DFT results

Crystal, Symmetry, Method, Remark, ΔH_mix relative to Pb2SeBr2 (R-3m) and Pb2SBr2 (R-3m) [meV/atom]
monoclinic Pb6SeS2Br6, #12, DFT (LDA), doubtful: it includes the strain energy of another functional's geometry, 1.480